Calculated properties

Calculations on the reaction Ni(CH3N(CH2)CH2CH2N(CH3)CH3)Cl2* → NiCl2* + CH3N(CH2)CH2CH2N(CH3)CH3* on Al-terminated Ni2Al3(10-11) with rev-vdW-DF2 (remark: this method missed its lab check) yield a forward activation barrier from the adsorbed reactant of 0.57 eV.
Calculations on an O atom (bonded to 3 In; 2.72 Å from the defect) at interstitial H (charge -1; as H on metal; nearest metals Zn at 1.7 Å, Zn at 1.8 Å, Zn at 2.8 Å, Zn at 3.0 Å and In at 3.0 Å) in amorphous In-Ga-Zn-O (In:Ga:Zn = 1:1:2) with HSE06 on r²SCAN geometries (remark: such values missed their lab check; a learned potential made the glass; usually not the lowest form at this charge) yield a C_Q (e²qQ/h) of ¹⁷O of 5.12 MHz.
With HSE06-D3(BJ)//r²SCAN+rVV10, we obtain for the reaction Si-H* + SiH2(NHtBu)2 → Si-NHtBu* + SiH3(NHtBu) (ligand's swap with surface hydrogen) on Si(100)-2×1 fully terminated by H–Si–Si–H dimers (slab area 1.18 nm² per cell) (remark: not checked against measurements) a reactant adsorption energy (negative if bound) of -0.71 eV, a reaction energy after byproduct desorption, relative to the separated reactants of 0.00 eV, a reaction energy ΔE from non-interacting reactants to adsorbed products, desorption not included of -0.50 eV and a ΔE for desorption of the volatile product of 0.50 eV.
With r²SCAN-D4//ωB97X-D3(BJ), we obtain for the product complex of the gas-phase ligand exchange Mo((CH3)3CN)2(N(CH3)2)2 + BH3 → MoH((CH3)3CN)2(N(CH3)2) + BH2N(CH3)2 (multiplicity: singlet) (remark: not checked against measurements) a H_rel (298 K, separated reactants as zero) of -201.0 kJ/mol.
Calculations on the reaction CH3* + H* → CH4(g) (recombinative desorption) at two top atoms that face each other across a trough (Al-CH3 and Sb-H) on otherwise uncovered (110) surface of AlSb (periodic surface cell, 1.61 nm²) with HSE06-D3(BJ)//r²SCAN+rVV10 (remark: not checked against measurements) yield a reaction energy including product desorption of -0.46 eV, a ΔE(ads. products), pre-desorption reaction energy of -0.70 eV and an energy cost of desorbing the gaseous product from the surface of 0.24 eV.
Calculations on sulfur substituting for oxygen paired with sulfur substituting for oxygen (S_O–S_O) in baddeleyite-type hafnium oxide (charge -1, spin 1/2, on the O site with 3 Hf at a mean 2.08 Å and the O site with 3 Hf at a mean 2.08 Å, about C1 symmetry, nucleus: S with 4 Hf at 2.43 to 2.89 Å and 4 O at 2.65 to 2.74 Å, part of the defect, 2.45 Å from the atom with the most spin) with PBEsol on HSE06 geometries yield a local spin population from Voronoi analysis of 0.008 electrons.
With ωB97X-D3(BJ), we obtain for the homogeneous gas reaction in which RuHF4 and SiH4 swap ligands to yield RuH2F3 and SiH3F a ΔS‡_quartet at 298 K and 1 bar versus separated reactants of -131.6 J/(mol K) and a zero-point term in ΔH‡ for the quartet pathway, referenced to separated reactants of 4.6 kJ/mol.
Calculations on a Si atom (bonded to 3 Si at 2.35 to 2.36 Å; 0.0 Å from the defect's centre; 0.7 Å into the Si from the interface) at a Si dangling bond (backed by three Si, a centre of the Pb family) (charge -1; 0.7 Å into the Si from the interface) in a stack of SiO2-covered Si(111) with r²SCAN ΔSCF on HSE06 geometries (remark: atoms' shifts narrowly missed their lab check; one small model of the interface; the frozen core made Si's shifts 12% too large in test molecules) yield a Si 2p chemical shift relative to the same atom in the absence of the defect of -1.47 eV.
With HSE06 on r²SCAN geometries, we obtain for an O atom (bonded to 2 In and 1 Ga; 3.45 Å from the defect) at interstitial H (charge +1; as a hydroxyl; nearest metals Ga at 2.3 Å, In at 2.4 Å, Ga at 2.6 Å, In at 3.0 Å and In at 3.4 Å) in a-InGaO (In:Ga = 2:1) (remark: such values missed their lab check; a learned potential made the glass) a C_Q (e²qQ/h) of ¹⁷O of 5.09 MHz.
With r²SCAN, we obtain for an O atom (bonded to 3 In and 1 Zn; 3.06 Å from the defect) at an O vacancy holding two H (charge +2; as one H on metal and a hydroxyl; the missing O was bonded to 1 In, 1 Ga and 1 Zn; nearest metals Zn at 1.9 Å, Ga at 1.9 Å, In at 2.3 Å, Ga at 3.3 Å and In at 3.7 Å) in amorphous In-Ga-Zn oxide (In:Ga:Zn = 3:2:1) (remark: such values missed their lab check; a learned potential made the glass; the sign means little, as η is near 1) a C_Q (e²qQ/h) of ¹⁷O of -1.95 MHz and an asymmetry parameter η of the electric field gradient tensor of 0.93.
Calculations on a Zn atom (bonded to 4 O; 3.85 Å from the defect) at interstitial H (charge -1; as H on metal; nearest metals Ga at 1.6 Å, In at 2.1 Å, In at 2.9 Å, Zn at 3.4 Å and Ga at 3.7 Å) in amorphous In-Ga-Zn-O (In:Ga:Zn = 2:1:3) with r²SCAN (remark: not checked against measurements; a learned potential made the glass; usually not the lowest form at this charge; includes a lasting rearrangement of the glass; without the cell's charged background, about 0.2 eV higher per unit of positive charge; with the core hole its sign may differ) yield a Zn 1s XPS binding energy shift (initial-state approximation) referenced to the mean of all Zn sites in the defect-free film of -0.43 eV and an initial-state ΔBE(Zn 1s) vs. the same atom without the defect of -0.14 eV.
With r²SCAN ΔSCF, we obtain for a Ga atom (with a share of the trapped electrons; neighbours O at 1.84, 1.84 and 1.87 Å; nearest metal Ga at 2.39 Å; 1.76 Å from the defect) at an O vacancy with one H 2.2 Å away (charge -1; as H on metal; the missing O was bonded to 2 Ga and 1 Zn; the metals nearest to the vacant site are Ga at 1.6 Å, Ga at 1.7 Å, Zn at 2.4 Å, Ga at 3.0 Å and Ga at 3.1 Å) in a-GaZnO (Ga:Zn = 5:1) (remark: not checked against measurements; a learned potential made the glass; metals trap two of the electrons; without the cell's charged background, about 0.2 eV higher per unit of positive charge) a Ga 2p core-level binding energy shift relative to the Ga average in the defect-free film of -0.70 eV.
With optB88-vdW//rev-vdW-DF2, we obtain for the conversion of gaseous CoH(PF3)4 + 1/4 HCHO into solid cobalt and the gaseous by-products 4 PF3 + 1/4 CH4 + 1/4 H2O (remark: this method missed its lab check, putting depositions too far uphill) a reaction energy from total electronic energies of 1.47 eV, a Gibbs reaction energy at 200 °C, all gases at 1 bar each of -1.21 eV, a Gibbs reaction energy at 300 °C, all gases at 1 bar each of -1.73 eV and a Gibbs reaction energy at 400 °C, all gases at 1 bar each of -2.24 eV.
With GGA-PBEsol, we obtain for the band of the Ru-F stretch of F bonded to Ru and W (mixed with the Ru-W stretch of W bonded to four F and three Ru; one mode per cell) at the reacting site before the step WF4* → WF3* + F* (earlier: WF6 dissociates at its bond to F, then the fragment gives F to the face) on adsorbate-free Ru(0001) (supercell cross-section 1.0 nm²) (remark: not checked against measurements) an infrared intensity I_⊥ (per cell, field perpendicular to the surface plane) of 4.2 km/mol.
Calculations on interstitial H in amorphous In-Si-Zn oxide (In:Si:Zn = 3:1:2) (145-atom sample no. 4, Fermi level at the conduction band minimum, against ½H2) with HSE (remark: a learned potential made the glass; not checked against measurements) yield a min. E_f over sites (charge state +1) of -0.92 eV and a defect formation energy at the lowest-energy site (q = -1, only the hydride counted for q = -1) of 0.47 eV.
With PBEsol ΔSCF on r²SCAN+rVV10 geometries, we obtain for a Ta atom (in C8H24N4Ta; bonded to 4 N, and to N of the surface) of the adsorbed product of the step N-H* + Ta(NMe2)5 → N-Ta(NMe2)4* + HNMe2 on TiN(111), with a full layer of NH in the places of the next N (coverage 1.08 per nm²) (remark: not checked against measurements; an idealized termination; the product may have lower forms; less sure for a transition metal in a compound) a core-level Ta 4f7/2 binding-energy shift (relative to Ta bonded to 5 N in gaseous Ta(NMe2)5, after adding the adsorbate-free surface's work function) of -1.89 eV.
Calculations on the aqueous cleavage of the Ge-O bond of Ge(GeH3)2(OH)-OGeH3 (a cluster model of germanium's native oxide) by F⁻ (3 further explicit waters, etchant at 1 mol/L, associative path) with ωB97M-V/SMD//B3LYP-D4 (remark: this method missed its lab check; the change with temperature is unreliable) yield a Δ‡G at 80 °C (greatest increase from the reactants or any preceding local minimum) of 89.2 kJ/mol and a decadic logarithm of the Eyring–Polanyi rate per bond in s⁻¹ at 80 °C with etchant at 1 mol dm⁻³ of -0.3.
Calculations on an O atom (in C6H18N3O3Zr; bonded to H and O; donating an H bond to O) of the adsorbed product of the step O-Zr(NMe2)3* + O3 → O-Zr(NMe2)2(NMeCH2-OOOH)* (earlier: Zr(NMe2)4 binds at O-H and loses NMe2 as HNMe2) on α-cristobalite SiO2(101) with 4.9 Q³ silanols/nm² (at a coverage of 0.61/nm²) with r²SCAN on r²SCAN+rVV10 geometries (remark: the product may have lower forms; less sure, as electrons probably drifted into a level that the hole pulls down) yield a final-state Bader charge of O, including the core-hole charge of -0.39 e and a core-hole-induced increase in the adsorbate's Bader electron count (overestimates CT) of 0.12.
With rev-vdW-DF2, we obtain for the reaction CH2C(O)CHCCH* → CH2C(O)CHCC* + H* on Al-terminated NiAl(100) (remark: this method missed its lab check) a forward activation barrier from the adsorbed reactant of 1.32 eV.
Calculations on the reaction Cu(hfac)(vtms)* → Cu(CF3C(O)CC(CF3)O)(vtms)* + H* on Al-terminated θ-CuAl2(001) precovered with 1.6 hfac per nm² (1.83 nm² cell, hfac: hexafluoroacetylacetonate, vtms: vinyltrimethylsilane, SiC5H12) with rev-vdW-DF2 (remark: this method missed its lab check on clean surfaces' barriers; the surface itself rearranges; the layer rearranges into a higher form than its reference, and a lower one may exist) yield a forward activation barrier from the adsorbed reactant of 2.37 eV and a transition-state energy relative to the gas-phase reactant of -0.14 eV.
With PBE0-D3(BJ)//ωB97X-D3(BJ), we obtain for the gas-phase dissociation LaEt2(NH2) → LaEt2 + NH2 (remark: not checked against measurements) a bond cleavage energy at 0 K of 3.94 eV.
Calculations on AlN, layered hexagonal, buckling suppressed by constraint, cation-site dopants Zn (8.33%) and Hf (8.33%) (lattice-matched in plane to wurtzite (0001), biaxially strained by 0%, one SQS supercell (Al40Zn4Hf4N48)) with DFT-LDA (remark: not checked against measurements) yield a cell parameter a of 3.143 Å and a c lattice parameter of 4.471 Å.
With HSE06 (partly with r²SCAN force constants) + T-matrix and Boltzmann transport, we obtain for boron substituting for indium (B_In) in indium nitride (charge +1, 1 unpaired electron, off-site B, no free-carrier scattering, direction-averaged) (remark: the same calculation in r2SCAN missed its lab check on dopants that give free carriers; the defect's scattering is probably a little low; leaves out scattering by the defect's spin or reorientation; from a small supercell, whose images affect the defect strongly) a κ_L at 300 K with 1 × 10¹⁷ defects/cm³ of 132 W/(m·K), a 300 K lattice thermal conductivity at a defect density of 1E18 cm-3 of 128 W/(m·K), a lattice thermal conductivity κ_l (300 K, 1e19 defects/cm³) of 102 W/(m·K), a phononic thermal conductivity at 300 K with 1 × 10²⁰ defects per cubic centimeter of 50.1 W/(m·K) and a lattice thermal conductivity at 300 K for a defect concentration of 1 × 10²¹ cm⁻³ of 16.6 W/(m·K).
Calculations on fluorinated bixbyite Y2O3(111), with 3.1 bridging F per nm², after adsorbing 4.1 HF per nm² (1.94 nm² cell) with r²SCAN+rVV10 (remark: a rebuilt layer, which a real surface needn't reach; from a provisional projection) yield a mean H-O ICOHP for added H bonded to 1 O of -9.38 eV and a mean ICOBI per H–O bond, added H with 1 O neighbors of 0.81.
With r²SCAN on r²SCAN+rVV10 geometries, we obtain for the reaction Ge-Se + H2S → Ge-SH + H-Se of one molecule with one Ge-Se bond in amorphous GeSe2 (at one 2.38 Å bond picked for a low product, with the attacked Ge bonded to 4 Se, and the leaving Se to 2 Ge at an angle of 81° to the bond) (remark: barely checked against measurements; a learned potential made the glass; probably about 0.2 eV too low, to judge by coupled cluster on molecules) a relative TS energy ΔE_TS (w.r.t. the gas-phase reactant and guest-free glass) of 1.14 eV and an activation energy relative to the molecule's lowest-energy state next to the bond of 1.26 eV.
Calculations on the oxygen vacancy paired with titanium substituting for hafnium (V_O–Ti_Hf) in zircon-type hafnium silicate (net charge -2, S = 1 spin state, roughly Cs-symmetric) with r²SCAN on HSE06 geometries yield an integrated spin density summed over all Hf sites of 0.11 electrons, an integrated spin density summed over all O sites of 0.23 electrons, an integrated spin density summed over all Si sites of 0.07 electrons and an integrated spin density summed over all Ti sites of 1.59 electrons.
Calculations on an O atom (bonded to 3 In and 1 Ga; 3.44 Å from the defect) at an O vacancy (charge 0; the missing O was bonded to 1 In and 2 Zn; nearest metals Zn at 1.6 Å, In at 1.6 Å, Zn at 1.9 Å, Ga at 3.4 Å and Ga at 3.6 Å) in amorphous In-Ga-Zn oxide (In:Ga:Zn = 1:2:1) with r²SCAN (remark: such values missed their lab check; a learned potential made the glass) yield a C_Q (e²qQ/h) of ¹⁷O of 2.07 MHz and an asymmetry parameter η of the electric field gradient tensor of 0.55.
With rev-vdW-DF2, we obtain for atomic Cl adsorbed on Ni/Si-terminated NiSi(111) precovered with 1.3 iPr-amd per nm² (1.54 nm² cell, iPr-amd: N,N'-diisopropylacetamidinate) a shortest Cl–Si bond length between adsorbate and surface of 2.13 Å.
Calculations on gaseous MeCpH (name: 1-methylcyclopentadiene) with G0W0@ωB97X-D3(BJ)//ωB97X-D3(BJ) yield an ionization energy of occupied level 7, counted from the highest, degenerate levels grouped of 14.1 eV, an ionization energy of occupied level 8, counted from the highest, degenerate levels grouped of 14.6 eV, an ionization energy of occupied level 9, counted from the highest, degenerate levels grouped of 15.2 eV, an ionization energy of occupied level 10, counted from the highest, degenerate levels grouped of 16.4 eV, an ionization energy of occupied level 11, counted from the highest, degenerate levels grouped of 17.5 eV and an ionization energy of occupied level 12, counted from the highest, degenerate levels grouped of 18.1 eV.
Calculations on aqueous-phase Si–N bond scission by F⁻/NH4⁺ in the SiN_x model cluster Si(NHSiH3)(NH2)2-NH2 (with 3 extra water molecules treated explicitly, 1 mol L⁻¹ preassembled etchant, via an associative pathway) with ωB97M-V/SMD//B3LYP-D4 (remark: this method missed its lab check; the change with temperature is unreliable; ωB97M-V's Si-N barriers are far below those from measured etch rates) yield a Δ‡G at 80 °C (greatest increase from the reactants or any preceding local minimum) of 45.6 kJ/mol and a log₁₀(k_TST/s⁻¹) per bond (80 °C, [preassociated etchant] = 1 M) of 6.1.
Calculations on the ligand transfer F* + AlCl3 → Cl* + AlFCl2, which hands Cl to a top Zn atom (originally bonded to 5 F) on ZnF2(110) (1.65 nm² cell) with RPBE//r²SCAN+rVV10 (remark: not checked against measurements) yield an E(most strongly bound state found) − E(separated reactants) of -1.32 eV and a ΔE (most strongly bound state found → separated products) of 1.03 eV.
With r²SCAN, we obtain for an H atom (of a hydroxyl; nearest O at 1.089 and 1.37 Å; its O has Ga at 1.87 Å (which has 4 O), Ga at 1.88 Å (4 O)) at interstitial H (charge -1; as a hydroxyl; nearest metals Ga at 2.4 Å, Ga at 2.4 Å, Ga at 2.5 Å, Ga at 2.7 Å and In at 2.9 Å) in a-InGaO (In:Ga = 1:2) (remark: such values missed their lab check, which had only other elements; a learned potential made the glass; metals trap two of the electrons, and in HSE06 such forms are almost never as stable as charge +1; includes a lasting rearrangement of the glass) a ²H quadrupolar coupling constant (C_Q) of 0.060 MHz and an asymmetry parameter η of the electric field gradient tensor of 0.33.